We ran r2SCAN on Sr$_{4}$Ga$_{6}$O$_{12}$Se (space group I$\bar{4}$3m) and found that its calculated density is 3.98 g/cm3, its formation energy with respect to competing phases is 42 meV/atom and its atomisation energy per atom is 5.06 eV per atom.